## vacancy-ordered double perovskite cesium hexaiodoplatinate, absolute temperature 300 K
r²SCAN+rVV10 results
phonon frequency below which 50% of the heat is carried for a grain size of 100 nm: 21 cm^-1
phonon frequency below which 90% of the heat is carried for a grain size of 100 nm: 54 cm^-1

## orthorhombic Ca2BN2H (Pnma, no. 62), absolute temperature 300 K
DFT-r2SCAN results
phonon frequency below which 50% of the heat is carried for a grain size of 100 nm: 100 cm^-1
phonon frequency below which 90% of the heat is carried for a grain size of 100 nm: 215 cm^-1

## Al2SbTe4 (P4/nnc), at 300 K
r²SCAN+rVV10 results
phonon frequency below which 50% of the heat is carried for a grain size of 100 nm: 34 cm^-1
phonon frequency below which 90% of the heat is carried for a grain size of 100 nm: 131 cm^-1

## orthorhombic sodium monophosphide (P2_12_12_1, no. 19), absolute temperature 300 K
DFT-r2SCAN results
phonon frequency below which 50% of the heat is carried for a grain size of 100 nm: 53 cm^-1
phonon frequency below which 90% of the heat is carried for a grain size of 100 nm: 155 cm^-1

## rhombohedral calcium europium bromide Ca3EuBr8 (R-3m, no. 166), absolute temperature 300 K
r²SCAN+rVV10 results
phonon frequency below which 50% of the heat is carried for a grain size of 100 nm: 55 cm^-1
phonon frequency below which 90% of the heat is carried for a grain size of 100 nm: 95 cm^-1

## BaCo3(P2O7)2 (P21/c), at 600 K
r²SCAN+U results
phonon frequency below which 50% of the heat is carried for a grain size of 100 nm: 56 cm^-1
phonon frequency below which 90% of the heat is carried for a grain size of 100 nm: 263 cm^-1

## NiSn(BO3)2 (R-3), at 600 K
r²SCAN+U results
phonon frequency below which 50% of the heat is carried for a grain size of 100 nm: 111 cm^-1
phonon frequency below which 90% of the heat is carried for a grain size of 100 nm: 281 cm^-1

## Mn2V3O8 (C2/m), at 300 K
r²SCAN+U results
phonon frequency below which 50% of the heat is carried for a grain size of 100 nm: 84 cm^-1
phonon frequency below which 90% of the heat is carried for a grain size of 100 nm: 260 cm^-1

## orthorhombic strontium manganese titanium oxide Sr4MnTiO8 (Cmmm, no. 65), absolute temperature 300 K
r²SCAN+U results
phonon frequency below which 50% of the heat is carried for a grain size of 100 nm: 101 cm^-1
phonon frequency below which 90% of the heat is carried for a grain size of 100 nm: 372 cm^-1

## monoclinic bismuth chromite, absolute temperature 600 K
r²SCAN+U results
phonon frequency below which 50% of the heat is carried for a grain size of 100 nm: 59 cm^-1
phonon frequency below which 90% of the heat is carried for a grain size of 100 nm: 304 cm^-1

## SrLu2O4 (Pnma), at 600 K
DFT-r2SCAN results
phonon frequency below which 50% of the heat is carried for a grain size of 100 nm: 74 cm^-1
phonon frequency below which 90% of the heat is carried for a grain size of 100 nm: 161 cm^-1

## Co3V2O8 (Cmc21), at 300 K
r²SCAN+U results
phonon frequency below which 50% of the heat is carried for a grain size of 100 nm: 81 cm^-1
phonon frequency below which 90% of the heat is carried for a grain size of 100 nm: 181 cm^-1